crystal & symmetry & method & result \\
\hline
Na2Mn(SeO4)2·2H2O & P2_1/c & r2SCAN+U & m_h* (∥ b) 33 m₀ \\
C12H26N8O10Pt & P-1 & r2SCAN+rVV10 & hole effective mass along a direction 19° from [101] 7.4 m₀; hole effective mass along a direction 15° from [1−1−1] 14 m₀ \\
NiSn3(PO4)4 & Pm & r2SCAN+U & m_h* (∥ b) 0.76 m₀; hole band mass in a direction inclined at 3° to [100] 6.5 m₀ \\
Cs3PaCl8 & I-42m & r2SCAN+rVV10 & ab-plane hole mass 11 m₀; hole effective mass along the c axis 7.8 m₀ \\
Ag2AuSbS4 & Pmn2_1 & DFT (r2SCAN) & hole mass along the a-axis 0.54 m₀; hole effective mass along the c axis 1.6 m₀; m_h* (∥ b) 14 m₀ \\
CaF2 & Pnma & DFT (r2SCAN) & hole effective mass along the c axis 3.9 m₀; m_h* (∥ b) 4.5 m₀; hole mass along the a-axis 7.5 m₀ \\
MgInVO4 & P4_1 & r2SCAN+U & ab-plane hole mass 7.2 m₀; hole effective mass along the c axis 9.6 m₀ \\
C6H13N15O5 & P-1 & r2SCAN+rVV10 & hole mass m_h at 15° off the b-axis 9.5 m₀; hole eff. mass (18° from bc-plane normal) 28 m₀ \\
C15H11N3O3 & Cc & r2SCAN+rVV10 & m_h* (∥ b) 5.0 m₀; hole effective mass along a direction 4° from [10−1] 13 m₀; hole effective mass along a direction 20° from [101] 39 m₀ \\
GeP2Se6 & R3 & r2SCAN+rVV10 & ab-plane hole mass 1.0 m₀; hole effective mass along the c axis 17 m₀ \\
Tl3LaY2S6 & C2/m & r2SCAN+rVV10 & effective mass of holes along c* 0.23 m₀; hole mass along the a-axis 0.60 m₀; m_h* (∥ b) 0.60 m₀ \\
LuInO3 & P6_3cm & DFT (r2SCAN) & ab-plane hole mass 4.5 m₀; hole effective mass along the c axis 1.6 m₀ \\
SrNi2F6 & P-31m & r2SCAN+U & ab-plane hole mass 14 m₀; hole effective mass along the c axis 24 m₀ \\
Co3P6O20 & C222_1 & r2SCAN+U & hole mass along the a-axis 4.2 m₀; m_h* (∥ b) 6.8 m₀; hole effective mass along the c axis 7.0 m₀ \\
Ba3Sr4O7 & Immm & DFT (r2SCAN) & m_h* (∥ b) 0.39 m₀; hole mass along the a-axis 8.0 m₀ \\
Cs3SnPSe7 & P-1 & r2SCAN+rVV10 & hole effective mass along a direction 14° from [1−11] 8.0 m₀; hole band mass in a direction inclined at 4° to [100] 40 m₀ \\
Ag3CrO4Cl & P4/nmm & DFT (r2SCAN) & ab-plane hole mass 11 m₀; hole effective mass along the c axis 0.54 m₀ \\
KTlCrO4 & Cmcm & DFT (r2SCAN) & hole effective mass along the c axis 1.2 m₀; hole mass along the a-axis 8.4 m₀; m_h* (∥ b) 8.6 m₀ \\
Ca2GeTe4 & Pnma & r2SCAN+rVV10 & hole mass along the a-axis 0.67 m₀; m_h* (∥ b) 0.70 m₀; hole effective mass along the c axis 1.8 m₀ \\
C18H9F4NO2 & P-1 & r2SCAN+rVV10 & hole mass m_h at 6° off the b-axis 3.2 m₀; valence-band hole effective mass at an angle of 5° to c 14 m₀ \\
EuMnOS & P6_3mc & DFT (r2SCAN) & ab-plane hole mass 38 m₀ \\
CaMgPuO6 & P-31c & DFT (r2SCAN) & ab-plane hole mass 6.5 m₀; hole effective mass along the c axis 2.9 m₀ \\
C14H14N4O6 & P-1 & r2SCAN+rVV10 & hole effective mass along a direction 5° from [1−10] 6.8 m₀ \\
LaMg2NbN4 & Pmn2_1 & DFT (r2SCAN) & hole mass along the a-axis 0.84 m₀; m_h* (∥ b) 3.8 m₀; hole effective mass along the c axis 13 m₀ \\